{"compound": "omega-Nb", "space_group": "P6/mmm, no. 191", "system": "uniaxially strained by +3% along [1-100], zero transverse strain", "method": "HSE06", "density of states within about 0.2 eV of the Fermi level [states/eV per atom]": 0.871, "mean Fermi velocity [10⁵ m/s]": 5.377, "energy relative to the unstrained cell [meV/atom]": 13.83, "uniaxial stress, positive in tension [GPa]": 7.676}
{"compound": "ScRhNiZn", "space_group": "F-43m, no. 216", "method": "PBEsol", "density of states within about 0.2 eV of the Fermi level [states/eV per atom]": 0.535, "mean Fermi velocity [10⁵ m/s]": 3.425, "shear modulus (Hill average) [GPa]": 36.93, "Young's modulus (Hill average) [GPa]": 102.7, "elastic constant C11 [GPa]": 171.1, "elastic constant C12 [GPa]": 148.8}
{"compound": "WNb3C4", "space_group": "P-6m2, no. 187", "method": "HSE12", "density of states within about 0.2 eV of the Fermi level [states/eV per atom]": 0.508}
{"compound": "WC-type MoC", "system": "(10-10) biaxial strain, ε∥ = +3%, ε⊥ = 0", "method": "v2-sregTM", "density of states within about 0.2 eV of the Fermi level [states/eV per atom]": 0.222, "mean Fermi velocity [10⁵ m/s]": 5.162}
{"compound": "V4CN", "space_group": "P-3m1, no. 164", "method": "r²SCAN", "density of states within about 0.2 eV of the Fermi level [states/eV per atom]": 0.553, "Drude plasma energy (mean over directions) [eV]": 4.207, "Drude plasma energy (in the basal plane) [eV]": 4.019, "Drude plasma energy (along c) [eV]": 4.560, "resistivity times mean free path, ρλ (mean over directions) [10⁻¹⁶ Ω m²]": 10.71, "resistivity times mean free path, ρλ (in the basal plane) [10⁻¹⁶ Ω m²]": 11.21}
{"compound": "2H-NbS2", "space_group": "P6_3/mmc, no. 194", "system": "(0001)-plane biaxial strain: +2.4%", "method": "LDA", "density of states within about 0.2 eV of the Fermi level [states/eV per atom]": 0.947, "energy relative to the unstrained cell [meV/atom]": 15.31, "mean in-plane stress, positive in tension [GPa]": 5.768}
{"compound": "Ba2Au4ZnGaIn2", "space_group": "C222", "method": "HSE12s", "density of states within about 0.2 eV of the Fermi level [states/eV per atom]": 0.502}
{"compound": "Pt2AgAu5", "space_group": "I4/mmm", "system": "-2% uniaxial strain along [110]", "method": "TM", "density of states within about 0.2 eV of the Fermi level [states/eV per atom]": 0.410, "energy relative to the unstrained cell [meV/atom]": 0.913, "uniaxial stress, positive in tension [GPa]": -0.933}
{"compound": "YAgSi", "space_group": "P-6m2", "method": "AM05", "density of states within about 0.2 eV of the Fermi level [states/eV per atom]": 0.481, "mean Fermi velocity [10⁵ m/s]": 5.389}
{"compound": "InB3Sb2As2", "space_group": "Amm2, no. 38", "method": "PBEsol+D3(BJ)", "density of states within about 0.2 eV of the Fermi level [states/eV per atom]": 0.187}
{"compound": "La2AlTe", "space_group": "Cmcm, no. 63", "system": "with the lattice vectors of La2InTe", "method": "r2SCAN+D4", "density of states within about 0.2 eV of the Fermi level [states/eV per atom]": 0.684}
{"compound": "Mn2FeSn", "space_group": "P4/mmm, no. 123", "method": "LDA", "density of states within about 0.2 eV of the Fermi level [states/eV per atom]": 0.827, "mean Fermi velocity [10⁵ m/s]": 2.286, "spin polarisation near the Fermi level [%]": 17.05, "largest spin moment on one atom [μB]": 1.998}
{"compound": "BaAu2P2", "space_group": "I4/mmm, no. 139", "method": "TM", "density of states within about 0.2 eV of the Fermi level [states/eV per atom]": 0.222}
{"compound": "ordered Hf0.5Zr0.5SeTe", "space_group": "P-3m1, no. 164", "system": "(0001)-plane biaxial strain: -0.5%", "method": "vdW-DF3-opt1", "density of states within about 0.2 eV of the Fermi level [states/eV per atom]": 0.267, "energy relative to the unstrained cell [meV/atom]": 0.525, "mean in-plane stress, positive in tension [GPa]": -0.513}
{"compound": "TaTiSi", "space_group": "Fmmm, no. 69", "method": "PBEsol", "density of states within about 0.2 eV of the Fermi level [states/eV per atom]": 0.643, "shear modulus (Hill average) [GPa]": 123.6, "Young's modulus (Hill average) [GPa]": 304.1, "Drude plasma energy (mean over directions) [eV]": 3.728, "resistivity times mean free path, ρλ (mean over directions) [10⁻¹⁶ Ω m²]": 13.43, "Poisson's ratio (Hill average)": 0.231}
{"compound": "Mg3Ir2Cu", "space_group": "Cmmm, no. 65", "method": "HSE06", "density of states within about 0.2 eV of the Fermi level [states/eV per atom]": 0.176, "shear modulus (Hill average) [GPa]": 66.30, "Young's modulus (Hill average) [GPa]": 169.0, "Poisson's ratio (Hill average)": 0.274, "longitudinal speed of sound in a polycrystal [km/s]": 4.682, "transverse speed of sound in a polycrystal [km/s]": 2.611}
{"compound": "InGaAsBi", "space_group": "P-4m2, no. 115", "method": "mTASK", "density of states within about 0.2 eV of the Fermi level [states/eV per atom]": 0.019}
{"compound": "NbNi2", "space_group": "Cmcm, no. 63", "system": "(001) biaxial strain, ε∥ = +1.6%, ε⊥ = 0", "method": "LDA", "density of states within about 0.2 eV of the Fermi level [states/eV per atom]": 0.789}
{"compound": "Hf3Ti2In", "space_group": "Cmmm", "method": "optPBE-vdW", "density of states within about 0.2 eV of the Fermi level [states/eV per atom]": 1.249}
{"compound": "WPdPt", "space_group": "Cmcm, no. 63", "system": "(100)-plane biaxial strain: +1.2%", "method": "revTPSS", "density of states within about 0.2 eV of the Fermi level [states/eV per atom]": 0.633}
{"compound": "YZnGa", "space_group": "P63mc", "system": "at 8 GPa", "method": "HSE06", "density of states within about 0.2 eV of the Fermi level [states/eV per atom]": 0.102}
{"compound": "NbAu2", "space_group": "P6/mmm, no. 191", "system": "external pressure of 4 GPa", "method": "LDA", "density of states within about 0.2 eV of the Fermi level [states/eV per atom]": 0.299, "mean Fermi velocity [10⁵ m/s]": 6.406}
{"compound": "AuCd", "space_group": "P4/mmm, no. 123", "method": "HSE06", "remark": "doubtful: it relaxed to a cell whose proportions differ from the given one's by over 8%", "density of states within about 0.2 eV of the Fermi level [states/eV per atom]": 0.213, "mean Fermi velocity [10⁵ m/s]": 17.88}
{"compound": "Ga2AlAsSb2", "space_group": "P3m1, no. 156", "method": "optB88-vdW", "density of states within about 0.2 eV of the Fermi level [states/eV per atom]": 0.047}
{"compound": "ZrTiLiIn", "space_group": "P4mm", "method": "rSCAN", "density of states within about 0.2 eV of the Fermi level [states/eV per atom]": 0.479}
{"compound": "B2 RuAl", "method": "HSE06", "density of states within about 0.2 eV of the Fermi level [states/eV per atom]": 0.650, "mean Fermi velocity [10⁵ m/s]": 6.610}
{"compound": "FeGa2Si", "space_group": "P6_3/mmc, no. 194", "system": "(0001)-plane biaxial strain: -3.6%", "method": "WC", "density of states within about 0.2 eV of the Fermi level [states/eV per atom]": 0.441, "energy relative to the unstrained cell [meV/atom]": 42.65, "mean in-plane stress, positive in tension [GPa]": -15.16}
{"compound": "V3Hg", "space_group": "Pm-3n, no. 223", "method": "r²SCAN", "density of states within about 0.2 eV of the Fermi level [states/eV per atom]": 0.883, "spin polarisation near the Fermi level [%]": -13.78, "largest spin moment on one atom [μB]": 0.754}
{"compound": "rock-salt TiN", "method": "GW (G0W0@PBEsol)", "density of states within about 0.2 eV of the Fermi level [states/eV per atom]": 0.392, "mean Fermi velocity [10⁵ m/s]": 7.680}
{"compound": "Sr4Pt", "space_group": "P2/m, no. 10", "system": "with the lattice vectors of Ba4Pt", "method": "AM05+U", "density of states within about 0.2 eV of the Fermi level [states/eV per atom]": 0.755}
{"compound": "ordered SnCdSe0.5Te1.5", "space_group": "R3m, no. 160", "method": "LDA", "density of states within about 0.2 eV of the Fermi level [states/eV per atom]": 0.238}
{"compound": "Ca2Zn3", "space_group": "P-3m1, no. 164", "method": "mTASK", "density of states within about 0.2 eV of the Fermi level [states/eV per atom]": 0.490}